DFT results

rev-vdW-DF2 gives SiBr2Cl adsorbed on Si-terminated Mo3Si(110) precovered with 11.8 O per nm² (1.35 nm² cell) (remark: the surface itself rearranges; the layer rearranges into a higher form than its reference, and a lower one may exist; the layer has a lower arrangement that the search missed) a shortest bond from adsorbate Si to surface Mo of 2.44 Å, a shortest bond from adsorbate Br to surface Si of 2.40 Å, a Cl-Si bond length within the adsorbate of 2.07 Å and a longest Si-Br bond length within the adsorbate of 2.62 Å. rev-vdW-DF2 gives SiH₃CH₃ adsorbed on the silicon-terminated (112) face of tetragonal MoSi₂ already covered with 19.4 molybdenum atoms per square nanometer (simulation cell of 1.24 nm² in the surface plane) (remark: an adsorbed state may be short-lived; it may split as it lands) a shortest bond from adsorbate Si to surface Mo of 2.74 Å, a shortest bond from adsorbate H to surface Mo of 1.80 Å, a C-H bond length within the adsorbate of 1.10 Å, a C-Si bond length within the adsorbate of 1.89 Å and a longest Si-H bond length within the adsorbate of 1.84 Å.